First-principles data

| formula | space group | functional | splitting between the top valence band and the next same-spin band [eV] |
|---|---|---|---|
| Ti<sub>4</sub>VO<sub>8</sub> | P1, No. 1 | r2SCAN+U | 0.01 |